Simulation summary

## H interstitial at the asymmetric 70° (10 -6 -4 1)/(8 -6 -2 -9) grain boundary in hcp Ru, site ranked 102 of 112 from the most stable by a learned potential, 0.99 solute atoms per nm²
PBEsol + Landauer transport results
remark: the same calculation in r2SCAN missed its lab check on pure metals' clean boundaries
specific resistance added to the clean boundary's: 0.058 fΩ m²
specific resistance: 0.821 fΩ m²
mean electron reflection probability (incident from the (10 -6 -4 1) grain): 53.5 %
mean electron reflection probability (incident from the (8 -6 -2 -9) grain): 59.1 %
Landauer conductance per area: 0.6862 ×10¹⁵ S/m²

## Cl substituting for Ni at the Σ5 (210)[001] symmetric tilt grain boundary in CsCl-type NiAl, 2.73 solute atoms per nm²
PBEsol + Landauer transport results
remark: the same calculation in r2SCAN missed its lab check on pure metals' clean boundaries; the solute changed the boundary's structure; may not be converged
specific resistance added to the clean boundary's: 0.406 fΩ m²
specific resistance: 1.19 fΩ m²
mean electron reflection probability: 54.9 %
Landauer conductance per area: 0.4613 ×10¹⁵ S/m²

## Al solute at the Ir Σ5(210)[001] STGB (fcc), substituting for Ir, 3.03 solute atoms per nm²
LAK + Landauer transport results
remark: the same calculation in r2SCAN missed its lab check on pure metals' clean boundaries; may not be converged
specific resistance added to the clean boundary's: 0.353 fΩ m²
specific resistance: 0.837 fΩ m²
mean electron reflection probability: 62.8 %
Landauer conductance per area: 0.7502 ×10¹⁵ S/m²

## Co at the Σ = 9 (221)[1-10] symmetric tilt grain boundary in fcc Cu, substituting for Cu, 2.61 solute atoms per nm²
LDA + Landauer transport results
remark: the same calculation in r2SCAN missed its lab check on pure metals' clean boundaries; the solute hardly binds there; the solute's site lies off the boundary plane; the functionals differ widely on the added resistance; what a magnetic solute adds depends strongly on the functional; may not be converged
specific resistance added to the clean boundary's: 0.22 fΩ m²
specific resistance: 0.462 fΩ m²
mean electron reflection probability: 34.5 %
Landauer conductance per area: 0.7476 ×10¹⁵ S/m²

## H at the Σ7 (321)[-111] symmetric tilt grain boundary in bcc Mo, interstitial, 1.08 solute atoms per nm²
LAK + Landauer transport results
remark: the same calculation in r2SCAN missed its lab check on pure metals' clean boundaries; may not be converged
specific resistance added to the clean boundary's: 0.004 fΩ m²
specific resistance: 0.806 fΩ m²
mean electron reflection probability: 48.0 %
Landauer conductance per area: 0.5959 ×10¹⁵ S/m²

## B (interstitial) at a grain boundary in RuAl (CsCl prototype, symmetric tilt, Σ5 (310)[001]), 1.18 solute atoms per nm²
r2SCAN + Landauer transport results
remark: this method missed its lab check on pure metals' clean boundaries; may not be converged
specific resistance added to the clean boundary's: -0.32 fΩ m²
specific resistance: 2.07 fΩ m²
mean electron reflection probability: 73.0 %
Landauer conductance per area: 0.3528 ×10¹⁵ S/m²